{"formula": "orthorhombic Cl3 K2 Tl1", "sg": "No. 71", "case": "biaxially strained by +1.5% in the (100) plane", "xc": "SevenNet-0 (machine-learned potential)", "lowest optical phonon at the zone centre (negative if imaginary) [cm⁻¹]": 36.61}
{"formula": "tetragonal Au1 Cu1 Lu10", "sg": "No. 139", "case": "+1.2% strain applied along the [001] axis", "xc": "PBEsol", "lowest optical phonon at the zone centre (negative if imaginary) [cm⁻¹]": 43.67}
{"formula": "orthorhombic Sc1 Si2", "sg": "No. 63", "case": "with the lattice vectors of ScGe₂", "xc": "SCAN+rVV10", "density of states within about 0.2 eV of the Fermi level [states/eV per atom]": 0.385}
{"formula": "tetragonal Al4 Rh1 Zn1", "sg": "No. 141", "xc": "PBEsol", "elastic constant C33 [GPa]": 156.8, "elastic constant C44 [GPa]": 50.75, "Poisson's ratio (Hill average)": 0.309, "longitudinal speed of sound in a polycrystal [km/s]": 5.900, "transverse speed of sound in a polycrystal [km/s]": 3.101, "elastic Debye temperature [K]": 402.7}